Computed values

| crystal | space group | system | theory | remark | result |
|---|---|---|---|---|---|
| Al-doped rutile TiO2 with 2 Al replacing Ti and 1 O vacancy per 16 formula units | - | lowest arrangement found, (110) film clamped to the lattice of RuO2, space group Cm, the ideal rutile cell's axes a ≤ b | LDA | not checked against measurements; the rutile cell can't hold a distortion that may lower it; for one orientation of the dopants; the cell is polar, so this may be a frozen ferroelectric's response; undoped rutile TiO2 comes out much too soft; includes local shifts around the defects | P_ion (formal charges) 20.8 μC/cm² |
| tetragonal ZrO2:Si,Ti (P42/nmc, 6.25% Si and 6.25% Ti relative to all cations) | - | stress-free, one quasi-random Zr28Si2Ti2O64 cell | LDA | not checked against measurements; the cell is held, and may deform if free | average high-frequency dielectric constant ε_∞ 5.55 |
| Mo(110), with half a layer of O in threefold hollows (2×1) | - | C atom (bonded to 3 F and C; one of 2 alike) of intact adsorbed hexafluoroacetylacetone (enol), coverage 0.89 per nm² | r2SCAN ΔSCF on r2SCAN+rVV10 geometries | not checked against measurements; at best metastable, as a reacted form is lower | core-level C 1s binding-energy shift (relative to C bonded to 3 F and C in gaseous Hhfac, 1.34, 1.34, 1.34 and 1.52 Å from its heavy neighbours, after adding the adsorbate-free surface's work function) -2.33 eV; initial-state part of the C 1s shift (relative to C bonded to 3 F and C in gaseous Hhfac, 1.34, 1.34, 1.34 and 1.52 Å from its heavy neighbours, after adding the adsorbate-free surface's work function) -0.19 eV; final-state (screening) part of the C 1s shift (relative to C bonded to 3 F and C in gaseous Hhfac, 1.34, 1.34, 1.34 and 1.52 Å from its heavy neighbours, after adding the adsorbate-free surface's work function) -2.14 eV |
| (100) silicon with a 2×1 dimer reconstruction and every dimer atom singly H-terminated | - | etch step H2O2(g) → H2O (near the surface, with no covalent bond to it) + O (on a further Si and its neighbour Si), with the surface's Si-Si parted (the first reaction of H2O2 near the Si-Si dimer bond of (*Si)2(*SiH)SiH; biaxially strained by +2%), 1.23 nm² cell | rev-vdW-DF2//r2SCAN+rVV10 | not checked against measurements | initial-state adsorption energy E_ad (negative for binding) -0.29 eV; product energy relative to the separated reactants -4.71 eV |
| hexagonal SiC (4H, P6₃mc) with 1.0×10²¹ N atoms/cm³ occupying 2.08% of the C positions | - | periodic array of neutral dopants, site beside 4 Si (quasi-cubic), at the undoped r2SCAN lattice, site symmetry 3m, no spin-orbit coupling | LAK on r2SCAN geometries | not checked against measurements; another form is close in energy, and other methods may prefer it | conduction band edge shift ΔE_c on doping (lowest split level) -0.320 eV; spectral weight (split conduction band edge, lowest level) 29 %; change in energy on doping of the second-lowest level arising from the conduction band edge splitting -0.017 eV; spectral weight carried by the second-lowest level arising from the conduction-band-edge splitting 66 % |
| amorphous HfO2 with 6.7 OH per nm² | - | reaction WF6 → WF5* + F*, 1.19 nm² cell | ωB97M-V//r2SCAN+rVV10 | not checked against measurements; one patch of a glass that a learned potential made; other bonds change too | ΔE_rxn (separated reactants → adsorbed products, surface annealed) -1.96 eV |
| amorphous SiCN:H dielectric whose H atomic fraction is 39% (represented by Si36N22C28H54) | - | reaction Si-CH3 + CH3OH → Si-OCH3 + CH4 of one molecule with one Si-CH3 bond, at one 1.86 Å bond picked as typical, with the attacked Si bonded to 3 N and 1 C, and the leaving C to 3 H and 1 Si at angles of 109°, 112° and 113° to the bond | PBE0-D3(BJ) on r2SCAN+rVV10 geometries | barely checked against measurements; the glass is a bond-switching model; probably about 0.2 eV too low, to judge by coupled cluster on molecules | E(TS) − E(free molecule) − E(empty glass) 1.86 eV; barrier to reaction from the molecule's energetically most favourable state beside the bond 2.43 eV |
| CaF2 | Fm-3m | fluorite-type structure, in tension along [110], other stresses relaxed | r²SCAN | past the first instability in r2SCAN | true stress at 27.5% tensile strain 12.8 GPa; true stress at 30% tensile strain 12.7 GPa; true stress at 32.5% tensile strain 12.4 GPa |